Simulation summary

We ran PBEsol+DMFT at 600 K with a fixed double counting on V3S4 [C2/m] (double counting: fixed, kelvin: 600) and found that its magnetic-ion character at the poorer band edge in DMFT, set to 0 if gapless or if a wide band determines the gap is 0.0 %.
We ran r2SCAN+U on BaMoF4 [I4/mcm] and found that its formation energy is -3.23 eV per atom.
We ran r2SCAN on ZnSrOSe [P63mc] and found that its O-p weight at the VB edge is 11 %.
When SnSc2F8 [Cmcm] is calculated with HSE06, the calculated smallest valence-to-conduction band separation at the same k-point is 5.31 eV.
When PtGeS [P213] is calculated with r2SCAN, the net spin moment is 0.00 μ_B/atom.
When ReVMgO7 [R3] is calculated with r2SCAN+U, the crystal density is 3.38 g/cm³ and the energy above the lowest-energy combination of other phases is 82 meV atom⁻¹.
We ran r2SCAN+rVV10 on Al3CsF10 [C2/m] and found that its V/N is 12.8 Å³ per atom.
When CrH [P63/mmc] is calculated with r2SCAN, the shear modulus is 99 GPa and the elastic modulus (E) is 213 GPa.